{"compound": "tetragonal BaSrZrTaO6", "space_group": "P4/nmm", "system": "under +1.5% shear between [001] and [110]", "method": "r2SCAN-L", "calculated band gap [eV]": 0.0}
{"compound": "monoclinic BaFeSeO6", "space_group": "C2", "system": "collinear uudd ordering", "method": "HSE06", "calculated band gap [eV]": 3.4}
{"compound": "triclinic C10H20MgO12", "space_group": "P-1", "system": "under 1 GPa", "method": "DD-r2SCANH", "calculated band gap [eV]": 6.1}
{"compound": "orthorhombic Li2FeAlO4", "space_group": "Pmn2_1", "method": "HSE06", "calculated band gap [eV]": 4.5}
{"compound": "cubic LaOH", "space_group": "F-43m", "method": "vdW-DF3-opt1", "calculated band gap [eV]": 3.4}
{"compound": "monoclinic KrF3", "space_group": "P2_1/c", "system": "under 0.5 GPa", "method": "GW (G0W0@PBEsol)", "calculated band gap [eV]": 6.2}
{"compound": "rhombohedral SrLa2SnO6", "space_group": "R-3", "system": "keeping the CaLa2SnO6 lattice", "method": "DSH", "calculated band gap [eV]": 6.9}
{"compound": "VSeS", "space_group": "Pm", "system": "spins ferromagnetic", "method": "HSE06+D3(BJ)", "calculated band gap [eV]": 0.0}
{"compound": "Mg2PbZnTe4", "space_group": "Pm", "method": "HSE06", "calculated band gap [eV]": 1.3}
{"compound": "Ga3AlN3P", "space_group": "R3m", "method": "HSE06", "calculated band gap [eV]": 0.9}
{"compound": "orthorhombic Au4Mg3", "space_group": "Immm", "method": "r²SCAN", "calculated band gap [eV]": 0.0}
{"compound": "tetragonal Ti3HfCN3", "space_group": "P4/mmm", "method": "HSE06", "calculated band gap [eV]": 0.0}
{"compound": "monoclinic CrPS3", "space_group": "C2/m", "method": "HSE06", "calculated band gap [eV]": 0.0}
{"compound": "orthorhombic PuPd", "space_group": "Pnma", "method": "rVV10", "calculated band gap [eV]": 0.0}
{"compound": "monoclinic WMo2VO8", "space_group": "P2/m", "method": "LDA", "calculated band gap [eV]": 0.0}
{"compound": "Ga7AlTe8", "space_group": "P3m1", "method": "HSE06+D3(BJ)", "calculated band gap [eV]": 0.7}
{"compound": "orthorhombic Fe2Pd3Ni3", "space_group": "Pmmm", "system": "under biaxial strain of -1% in the (001) plane", "method": "HISS", "calculated band gap [eV]": 0.0}
{"compound": "tetragonal Pb3Hg2S3Te2", "space_group": "I-4m2", "method": "vdW-DF3-opt1", "calculated band gap [eV]": 0.8}
{"compound": "tetragonal Mn2Mo3Pt2Ni3", "space_group": "P4/mmm", "system": "+2% biaxial (110) strain at constant perpendicular cell length", "method": "PBEsol", "calculated band gap [eV]": 0.0}
{"compound": "α-CF4", "space_group": "C2/c", "system": "under 1.5 GPa", "method": "HSE06+D3", "calculated band gap [eV]": 12.2}
{"compound": "Ca3FeRuSe8", "space_group": "R3m", "method": "HSE06", "calculated band gap [eV]": 0.0}
{"compound": "orthorhombic Mn3Al3SiGe2", "space_group": "Amm2", "method": "HSE06", "calculated band gap [eV]": 1.9}
{"compound": "orthorhombic Ti5Co6Cu", "space_group": "Immm", "system": "[001] axis strained uniaxially by -3%", "method": "HSE06", "calculated band gap [eV]": 0.0}
{"compound": "trigonal PbMg2Cl6", "space_group": "P-31m", "system": "under +3.38% shear between [1-100] and [11-20]", "method": "HSE12s", "calculated band gap [eV]": 5.2}
{"compound": "monoclinic CaGe4O9", "space_group": "C2", "method": "WC", "calculated band gap [eV]": 3.1}
{"compound": "monoclinic LaAlSiO5", "space_group": "C2/c", "method": "DD-r2SCANH", "calculated band gap [eV]": 8.2}
{"compound": "cubic CsHgCl3", "space_group": "Pm-3m", "method": "PBEsol", "calculated band gap [eV]": 0.0}
{"compound": "Li3AcSb2", "space_group": "P-3m1", "method": "HSE06", "calculated band gap [eV]": 0.7}
{"compound": "monoclinic NbSn2PtS8", "space_group": "P2/m", "method": "rev-vdW-DF2", "calculated band gap [eV]": 0.0}
{"compound": "tetragonal BeCu2GeS4", "space_group": "I-4", "system": "-1.5% biaxial (001) strain at constant perpendicular cell length", "method": "HSE12s", "calculated band gap [eV]": 2.7}
{"compound": "CaCu2As2", "space_group": "P4/nmm", "method": "LDA", "calculated band gap [eV]": 0.0}
{"compound": "ZrAgAl", "space_group": "P-62m", "method": "HSE06", "calculated band gap [eV]": 0.0}